We ran RPBE//r2SCAN+rVV10 on the ligand transfer F* + Zn(CH3)2 → CH3* + ZnF(CH3), which hands CH3 to a top La atom (originally bonded to 9 F) on LaF3(0001) (1.33 nm² cell) (remark: not checked against measurements; the ligand ends on another atom) and found that its reaction energy (from the separated reactants to the separated products) is 1.96 eV and its desorption energy of the gaseous product is 0.21 eV. We ran optB88-vdW//rev-vdW-DF2 on the reaction CpH* → cyclo[CCH2CHCHCH]* + H* on Hf/N-terminated HfN(100) (remark: not checked against measurements) and found that its reaction energy (each species adsorbed separately) is 0.63 eV. When CHCHCHCHC(a) → CHCHCHC(a) + CH(a) on the platinum (111) surface is calculated with RPBE//rev-vdW-DF2 (remark: not checked against measurements), the reaction energy (each species adsorbed separately) is -0.15 eV. We ran ωB97M-V//r2SCAN+rVV10 on the reaction O-H* + O-Zn(OH)* → (O)2Zn* + H2O (condensation; following O-H* + ZnMe2 → O-ZnMe* + CH4 and then O-ZnMe* + H2O → O-Zn(OH)* + CH4; the grafted Zn is bonded to one O and one OH of the surface) on OH-covered wurtzite ZnO(0001) with 5.6 bridging OH groups per nm² (surface cell area 1.08 nm²) (remark: not checked against measurements; may be largely strain; the polar slab has an unscreened field) and found that its reaction energy (to the separated products) is 2.08 eV, its reaction energy (to the adsorbed products, before desorption) is 1.29 eV and its desorption energy of the gaseous product is 0.79 eV. When the reaction S-S + CH3OH → S-OCH3 + H-S of one molecule with one S-S bond in a-GeS2 (typical single bond, r = 2.05 Å, attacked S (1 S, 1 Ge), leaving S (1 S, 1 Ge, 93° to the bond)) is calculated with rev-vdW-DF2 on r2SCAN+rVV10 geometries (remark: the same calculation in r2SCAN+rVV10 missed its lab check on reaction energies; a learned potential made the glass), the reaction energy (from the free gas and the empty glass, negative if favourable) is 0.75 eV. We ran RPBE//r2SCAN+rVV10 on the reaction O-H* + AlBr3 → O-AlBr2* + HBr (first ligand exchange) on hydroxylated monoclinic HfO2(-111), with 2.3 terminal OH and 2.3 bridging OH per nm² (1.31 nm² cell) (remark: not checked against measurements) and found that its reaction energy (from the separated reactants to the separated products, at the best site found) is -1.21 eV. We ran optB88-vdW//rev-vdW-DF2 on the reaction Co(iPr-amd)2* + H* → Co(iPr-amd)* + HiPr-amd* on Co/Si-terminated CoSi2(110) (HiPr-amd: N,N'-diisopropylacetamidine, iPr-amd: N,N'-diisopropylacetamidinate) (remark: this method puts whole depositions too far uphill) and found that its reaction energy (each species adsorbed separately) is -2.78 eV. When the reaction N2(g) → N2* (addition to dangling bonds; one N atom bonds to each site) at the two atoms of one dimer (bare Si and bare Si) on otherwise H-covered 3C-SiC(001)-2×1 (surface cell area 1.52 nm²) is calculated with HSE06-D3(BJ)//r2SCAN+rVV10 (remark: not checked against measurements), the reaction energy (from the separated reactants to the product) is 0.36 eV. We ran RPBE//r2SCAN+rVV10 on the etch step *RuF3 + *F → RuF4(g) (the Ru is an adatom, and takes F from the terrace) on RuAl(110) with 9.0 F per nm² on its terrace (1.00 nm² cell) (remark: not checked against measurements; includes a rearrangement of the surface; its electronic state is in doubt; other bonds change too; r2SCAN+rVV10's magnetism here may be an artefact; the initial surface has a lower form) and found that its reaction energy (to the adsorbed products, before desorption) is 0.60 eV. We ran r2SCAN+rVV10//rev-vdW-DF2 on the reaction Si2H6* → 2 SiH3* on Ni-terminated δ-Ni2Si(100) (axes b < a < c) precovered with 2.9 PF3 per nm² (1.05 nm² cell) (remark: not checked against measurements; the layer rearranges into a higher form than its reference, and a lower one may exist; it may split as it lands) and found that its reaction energy (each species adsorbed separately) is -0.72 eV. When the reaction Si-O + H2S → Si-SH + H-O of one molecule with one Si-O bond in Si22C22O33H66 supercell representing low-k OSG (SiCOH) with one terminal methyl per Si (minimum from a search over such bonds) is calculated with r2SCAN+rVV10 (remark: this method missed its lab check on reaction energies; the glass is a bond-switching model), the reaction energy (from the free gas and the empty glass, negative if favourable) is 0.05 eV. When the reaction Ir(cod)* → Ir* + cod* on Ir(100) (cod: 1,5-cyclooctadiene) is calculated with optB88-vdW//rev-vdW-DF2 (remark: this method puts whole depositions too far uphill), the reaction energy (each species adsorbed separately) is 0.50 eV. We ran RPBE//rev-vdW-DF2 on the reaction SiH2Cl2* → SiH2Cl* + Cl* on Si-terminated PtSi(011) (axes b < a < c) precovered with 3.8 CH2CHCH2 per nm² (1.58 nm² surface supercell) (remark: not checked against measurements) and found that its reaction energy (each species adsorbed separately) is -0.34 eV. When the reaction Sc(Me-amd)Cp2* + H* → Sc(Me-amd)(Cp)* + CpH* on Sc/Si-terminated ScSi(010) (axes c < a < b) (Me-amd: N,N'-dimethylacetamidinate) is calculated with r2SCAN+rVV10//rev-vdW-DF2 (remark: this method puts whole depositions too far uphill; an adsorbate's ring lies on the surface, and has nearly left its metal), the reaction energy (each species adsorbed separately) is 0.37 eV. When the loss of one O atom from adsorbed RhO(CH2CHCHCH2) to the Rh(100) surface, leaving Rh(CH2CHCHCH2)* and O* is calculated with optB88-vdW//rev-vdW-DF2 (remark: this method puts whole depositions too far uphill), the reaction energy (each species adsorbed separately) is -0.05 eV. When the reaction SiH3(g) + Cl* → SiH3Cl(g) (abstraction by a radical) at a surface Ge atom on Cl-covered Ge(110) (surface cell area 1.36 nm²) is calculated with HSE06-D3(BJ)//r2SCAN+rVV10 (remark: not checked against measurements; includes the strain of a crowded layer), the reaction energy (from the separated reactants to the separated products) is -1.47 eV, the reaction energy (from the separated reactants to the adsorbed products, before desorption) is -1.88 eV and the desorption energy of the gaseous product is 0.41 eV.